Computed values

MgNi2Cl6 (space group C2/m) / r2SCAN+U+rVV10 shifted to the HSE06 gap / energy at which direct absorption first reaches 1 per micrometre 4.53 eV / theoretical absorption threshold measured from the band-gap energy 0.12 eV / energy at which direct absorption first reaches 10 per micrometre 4.87 eV / direct-transition absorption coefficient α(589 nm) 0.00 per μm / ideal solar cell efficiency for a 0.5 μm thick absorber with direct absorption only 0.0 %
FrAuH2 (space group #166) / r2SCAN+rVV10 shifted to the HSE06 gap / energy at which direct absorption first reaches 1 per micrometre 4.33 eV / theoretical absorption threshold measured from the band-gap energy 0.29 eV / energy at which direct absorption first reaches 10 per micrometre 4.52 eV / direct-transition absorption coefficient α(589 nm) 0.00 per μm / ideal solar cell efficiency for a 0.5 μm thick absorber with direct absorption only 0.0 %
CsAlCr2O8 (space group #12) / r2SCAN shifted to the HSE06 gap / energy at which direct absorption first reaches 1 per micrometre 3.87 eV / theoretical absorption threshold measured from the band-gap energy 0.15 eV / energy at which direct absorption first reaches 10 per micrometre 3.94 eV / direct-transition absorption coefficient α(589 nm) 0.00 per μm / ideal solar cell efficiency for a 0.5 μm thick absorber with direct absorption only 0.2 %
TlSeO4 (space group R-3) / r2SCAN shifted to the HSE06 gap / energy at which direct absorption first reaches 1 per micrometre 4.08 eV / theoretical absorption threshold measured from the band-gap energy 0.94 eV / energy at which direct absorption first reaches 10 per micrometre 4.27 eV / direct-transition absorption coefficient α(589 nm) 0.00 per μm / ideal solar cell efficiency for a 0.5 μm thick absorber with direct absorption only 0.0 %
Li4UO5 (space group #87) / r2SCAN shifted to the HSE06 gap / energy at which direct absorption first reaches 1 per micrometre 4.29 eV / theoretical absorption threshold measured from the band-gap energy 0.25 eV / energy at which direct absorption first reaches 10 per micrometre 4.91 eV / direct-transition absorption coefficient α(589 nm) 0.00 per μm / ideal solar cell efficiency for a 0.5 μm thick absorber with direct absorption only 0.0 %
Sr(NH2)2 (space group #14) / r2SCAN shifted to the HSE06 gap / energy at which direct absorption first reaches 1 per micrometre 3.96 eV / theoretical absorption threshold measured from the band-gap energy 0.19 eV / energy at which direct absorption first reaches 10 per micrometre 6.12 eV / direct-transition absorption coefficient α(589 nm) 0.00 per μm / ideal solar cell efficiency for a 0.5 μm thick absorber with direct absorption only 0.0 %
CsAc(SO4)2 (space group #11) / r2SCAN shifted to the HSE06 gap / energy at which direct absorption first reaches 1 per micrometre 8.19 eV / theoretical absorption threshold measured from the band-gap energy 0.64 eV / energy at which direct absorption first reaches 10 per micrometre 8.37 eV / direct-transition absorption coefficient α(589 nm) 0.00 per μm / ideal solar cell efficiency for a 0.5 μm thick absorber with direct absorption only 0.0 %
C6H8N2O3S (space group P21/c) / r2SCAN+rVV10 shifted to the HSE06 gap / energy at which direct absorption first reaches 1 per micrometre 4.43 eV / theoretical absorption threshold measured from the band-gap energy 0.02 eV / energy at which direct absorption first reaches 10 per micrometre 4.70 eV / direct-transition absorption coefficient α(589 nm) 0.00 per μm / ideal solar cell efficiency for a 0.5 μm thick absorber with direct absorption only 0.0 %
Ti3SnO8 (space group Immm) / r2SCAN shifted to the HSE06 gap / energy at which direct absorption first reaches 1 per micrometre 3.94 eV / theoretical absorption threshold measured from the band-gap energy 0.56 eV / energy at which direct absorption first reaches 10 per micrometre 4.44 eV / direct-transition absorption coefficient α(589 nm) 0.00 per μm / ideal solar cell efficiency for a 0.5 μm thick absorber with direct absorption only 0.2 %
FrHCl2 (space group #71) / r2SCAN+rVV10 shifted to the HSE06 gap / energy at which direct absorption first reaches 1 per micrometre 6.45 eV / theoretical absorption threshold measured from the band-gap energy 0.12 eV / energy at which direct absorption first reaches 10 per micrometre 7.15 eV / direct-transition absorption coefficient α(589 nm) 0.00 per μm / ideal solar cell efficiency for a 0.5 μm thick absorber with direct absorption only 0.0 %
BaUCl6 (space group #148) / r2SCAN+U shifted to the HSE06 gap / energy at which direct absorption first reaches 1 per micrometre 4.74 eV / theoretical absorption threshold measured from the band-gap energy 1.45 eV / energy at which direct absorption first reaches 10 per micrometre 4.86 eV / direct-transition absorption coefficient α(589 nm) 0.00 per μm / ideal solar cell efficiency for a 0.5 μm thick absorber with direct absorption only 0.2 %
Cu2Fe2Ge4O13 (space group #11) / r2SCAN+U shifted to the HSE06 gap / energy at which direct absorption first reaches 1 per micrometre 3.75 eV / theoretical absorption threshold measured from the band-gap energy 0.00 eV / energy at which direct absorption first reaches 10 per micrometre 3.84 eV / direct-transition absorption coefficient α(589 nm) 0.00 per μm / ideal solar cell efficiency for a 0.5 μm thick absorber with direct absorption only 0.4 %
K3FeCl5 (space group #97) / r2SCAN+U+rVV10 shifted to the HSE06 gap / energy at which direct absorption first reaches 1 per micrometre 3.93 eV / theoretical absorption threshold measured from the band-gap energy 0.25 eV / energy at which direct absorption first reaches 10 per micrometre 5.85 eV / direct-transition absorption coefficient α(589 nm) 0.00 per μm / ideal solar cell efficiency for a 0.5 μm thick absorber with direct absorption only 0.1 %
SrMgSe2 (space group #166) / r2SCAN+rVV10 shifted to the HSE06 gap / energy at which direct absorption first reaches 1 per micrometre 3.43 eV / theoretical absorption threshold measured from the band-gap energy 0.25 eV / energy at which direct absorption first reaches 10 per micrometre 3.99 eV / direct-transition absorption coefficient α(589 nm) 0.00 per μm / ideal solar cell efficiency for a 0.5 μm thick absorber with direct absorption only 1.7 %
Mg(HSeO3)2·4H2O (space group C2/c) / r2SCAN+rVV10 shifted to the HSE06 gap / energy at which direct absorption first reaches 1 per micrometre 6.54 eV / theoretical absorption threshold measured from the band-gap energy 0.02 eV / energy at which direct absorption first reaches 10 per micrometre 6.61 eV / direct-transition absorption coefficient α(589 nm) 0.00 per μm / ideal solar cell efficiency for a 0.5 μm thick absorber with direct absorption only 0.0 %
TlCaUBr6 (space group #163) / r2SCAN+U shifted to the HSE06 gap / energy at which direct absorption first reaches 1 per micrometre 3.05 eV / theoretical absorption threshold measured from the band-gap energy 0.02 eV / energy at which direct absorption first reaches 10 per micrometre 3.43 eV / direct-transition absorption coefficient α(589 nm) 0.00 per μm / ideal solar cell efficiency for a 0.5 μm thick absorber with direct absorption only 3.9 %
SrScSi4N7 (space group P63mc) / r2SCAN shifted to the HSE06 gap / energy at which direct absorption first reaches 1 per micrometre 4.58 eV / theoretical absorption threshold measured from the band-gap energy 0.24 eV / energy at which direct absorption first reaches 10 per micrometre 4.91 eV / direct-transition absorption coefficient α(589 nm) 0.00 per μm / ideal solar cell efficiency for a 0.5 μm thick absorber with direct absorption only 0.0 %
SrI2 (space group #62) / r2SCAN+rVV10 shifted to the HSE06 gap / energy at which direct absorption first reaches 1 per micrometre 5.07 eV / theoretical absorption threshold measured from the band-gap energy 0.37 eV / energy at which direct absorption first reaches 10 per micrometre 5.28 eV / direct-transition absorption coefficient α(589 nm) 0.00 per μm / ideal solar cell efficiency for a 0.5 μm thick absorber with direct absorption only 0.0 %
AgTa(PO4)2 (space group C2/m) / r2SCAN shifted to the HSE06 gap / energy at which direct absorption first reaches 1 per micrometre 4.09 eV / theoretical absorption threshold measured from the band-gap energy 0.24 eV / energy at which direct absorption first reaches 10 per micrometre 5.39 eV / direct-transition absorption coefficient α(589 nm) 0.00 per μm / ideal solar cell efficiency for a 0.5 μm thick absorber with direct absorption only 0.0 %
BiHfTaO6 (space group #163) / r2SCAN shifted to the HSE06 gap / energy at which direct absorption first reaches 1 per micrometre 4.19 eV / theoretical absorption threshold measured from the band-gap energy 0.65 eV / energy at which direct absorption first reaches 10 per micrometre 4.72 eV / direct-transition absorption coefficient α(589 nm) 0.00 per μm / ideal solar cell efficiency for a 0.5 μm thick absorber with direct absorption only 0.0 %
C10H18O3 (space group #2) / r2SCAN+rVV10 shifted to the HSE06 gap / energy at which direct absorption first reaches 1 per micrometre 7.11 eV / theoretical absorption threshold measured from the band-gap energy 0.36 eV / energy at which direct absorption first reaches 10 per micrometre 7.98 eV / direct-transition absorption coefficient α(589 nm) 0.00 per μm / ideal solar cell efficiency for a 0.5 μm thick absorber with direct absorption only 0.0 %
Ba2BiV3O11 (space group #14) / r2SCAN shifted to the HSE06 gap / energy at which direct absorption first reaches 1 per micrometre 4.46 eV / theoretical absorption threshold measured from the band-gap energy 0.08 eV / energy at which direct absorption first reaches 10 per micrometre 4.50 eV / direct-transition absorption coefficient α(589 nm) 0.00 per μm / ideal solar cell efficiency for a 0.5 μm thick absorber with direct absorption only 0.0 %
Rb2(SH)I (space group #11) / r2SCAN+rVV10 shifted to the HSE06 gap / energy at which direct absorption first reaches 1 per micrometre 4.60 eV / theoretical absorption threshold measured from the band-gap energy 0.07 eV / energy at which direct absorption first reaches 10 per micrometre 5.41 eV / direct-transition absorption coefficient α(589 nm) 0.00 per μm / ideal solar cell efficiency for a 0.5 μm thick absorber with direct absorption only 0.0 %
NaMnBrCl2 (space group #63) / r2SCAN+U shifted to the HSE06 gap / energy at which direct absorption first reaches 1 per micrometre 5.29 eV / theoretical absorption threshold measured from the band-gap energy 0.49 eV / energy at which direct absorption first reaches 10 per micrometre 5.53 eV / direct-transition absorption coefficient α(589 nm) 0.00 per μm / ideal solar cell efficiency for a 0.5 μm thick absorber with direct absorption only 0.0 %